Simulation summary

Hf4IrAu [P4/mmm] was studied in HSE06, where its DOS near EF (about ±0.2 eV) equals 0.338 states/eV per atom, its G_VRH equals 70.54 GPa, its Young's modulus (Voigt–Reuss–Hill average) equals 183.3 GPa, its elastic stiffness c11 equals 243.1 GPa, its elastic stiffness c12 equals 98.52 GPa and its elastic stiffness c13 equals 122.7 GPa.
Ti6IrBi [No. 200] (+1.5% biaxial strain in the (001) plane) was studied in LDA, where its DOS near EF (about ±0.2 eV) equals 1.181 states/eV per atom.
Au2AgSn2 [No. 164] was studied in SOGGA, where its DOS near EF (about ±0.2 eV) equals 0.339 states/eV per atom.
Within PBEsol, PtAlO4 [Cmmm] is found to have a DOS near EF (about ±0.2 eV) of 0.419 states/eV per atom, a G_VRH of 106.6 GPa, a Young's modulus (Voigt–Reuss–Hill average) of 277.0 GPa, an isotropically averaged Drude plasma energy of 2.933 eV, a ⟨ρλ⟩ (orientational average) of 16.63 10⁻¹⁶ Ω m² and a ν (Hill average) of 0.299.
BaMgAu2Ga [No. 119] was studied in MS-PBEl, where its DOS near EF (about ±0.2 eV) equals 0.518 states/eV per atom.
BaIrNiCu [R3m] (+1.6% biaxial strain in the (0001) plane, other dimensions held) was studied in mBEEF, where its DOS near EF (about ±0.2 eV) equals 0.690 states/eV per atom, its average vF equals 2.410 10⁵ m/s, its energy relative to the unstrained structure equals 9.771 meV per atom and its mean in-plane stress (negative in compression) equals 4.601 GPa.
FeAsS4 [No. 12] was studied in rVV10 (remark: not the ground state), where its DOS near EF (about ±0.2 eV) equals 0.359 states/eV per atom, its spin polarization near the Fermi level equals -80.47 %, its G_VRH equals 26.20 GPa, its Young's modulus (Voigt–Reuss–Hill average) equals 65.82 GPa, its largest local magnetic moment (spin contribution) equals 1.026 μ_B and its ν (Hill average) equals 0.256.
Pb2VO4 [I4/mmm] was studied in LDA, where its DOS near EF (about ±0.2 eV) equals 0.323 states/eV per atom, its spin polarization near the Fermi level equals 84.53 % and its largest local magnetic moment (spin contribution) equals 0.632 μ_B.
W3V2C5 [No. 187] was studied in r2SCAN, where its DOS near EF (about ±0.2 eV) equals 0.508 states/eV per atom.
Sc6Al2CN [No. 225] (-2.4% uniaxial strain along [111]) was studied in r2SCAN+rVV10, where its DOS near EF (about ±0.2 eV) equals 0.309 states/eV per atom, its energy relative to the unstrained structure equals 7.156 meV per atom and its uniaxial stress (+ tensile, − compressive) equals -5.377 GPa.
Within r2SCAN, MnRh2Ga [Fm-3m] (+1.5% uniaxial strain along [001], other dimensions held) is found to have a DOS near EF (about ±0.2 eV) of 0.580 states/eV per atom, an average vF of 3.297 10⁵ m/s, a spin polarization near the Fermi level of 59.73 %, a largest local magnetic moment (spin contribution) of 3.888 μ_B, an energy relative to the unstrained structure of 2.579 meV per atom and a uniaxial stress (+ tensile, − compressive) of 4.023 GPa.
ScZnGaAl [Pmmm] was studied in SCAN, where its DOS near EF (about ±0.2 eV) equals 0.285 states/eV per atom and its average vF equals 8.115 10⁵ m/s.
Within LDA, La3Ag [No. 123] is found to have a DOS near EF (about ±0.2 eV) of 1.449 states/eV per atom and an average vF of 2.955 10⁵ m/s.
Within HSE06, TaW7 [No. 123] (remark: doubtful) is found to have a DOS near EF (about ±0.2 eV) of 0.284 states/eV per atom.
Within r2SCAN+D3(BJ), ordered CaGa0.5Al0.5 [No. 160] is found to have a DOS near EF (about ±0.2 eV) of 0.477 states/eV per atom, an average vF of 3.888 10⁵ m/s, a G_VRH of 21.25 GPa, a Young's modulus (Voigt–Reuss–Hill average) of 51.89 GPa, an elastic stiffness c11 of 96.50 GPa and an elastic stiffness c12 of 17.23 GPa.
TiSTe [No. 156] was studied in r2SCAN+rVV10, where its DOS near EF (about ±0.2 eV) equals 0.456 states/eV per atom.
YZnIn2 [No. 123] was studied in r2SCAN, where its DOS near EF (about ±0.2 eV) equals 0.288 states/eV per atom, its average vF equals 9.200 10⁵ m/s, its isotropically averaged Drude plasma energy equals 5.386 eV, its ωp (basal plane) equals 5.431 eV, its bare c-axis plasma frequency ωp,c equals 5.295 eV and its ⟨ρλ⟩ (orientational average) equals 16.46 10⁻¹⁶ Ω m².
TaBS [No. 166] (on the lattice of TaBSe) was studied in BEEF-vdW, where its DOS near EF (about ±0.2 eV) equals 0.160 states/eV per atom.
Within r2SCAN+rVV10, PbTe2 [No. 140] (+6.75% shear strain between [110] and [001]) is found to have a DOS near EF (about ±0.2 eV) of 0.065 states/eV per atom.
Within MS-B86bl, LuCo2Ge2 [I4/mmm] (+3% uniaxial strain along [001]) is found to have a DOS near EF (about ±0.2 eV) of 0.364 states/eV per atom.
Within WC, YHfPt4Al2 [No. 187] is found to have a DOS near EF (about ±0.2 eV) of 0.537 states/eV per atom.
Within LAK, ZnNiP [No. 216] is found to have a DOS near EF (about ±0.2 eV) of 0.573 states/eV per atom and an average vF of 5.245 10⁵ m/s.
Within rVV10, LiMn3S4F2 [No. 164] (-1% uniaxial strain along [11-20]) is found to have a DOS near EF (about ±0.2 eV) of 0.380 states/eV per atom, a spin polarization near the Fermi level of 65.22 %, a largest local magnetic moment (spin contribution) of 3.995 μ_B, an energy relative to the unstrained structure of 0.315 meV per atom and a uniaxial stress (+ tensile, − compressive) of -0.713 GPa.
Within r2SCAN, LaIr2B2C [No. 139] is found to have a DOS near EF (about ±0.2 eV) of 0.384 states/eV per atom.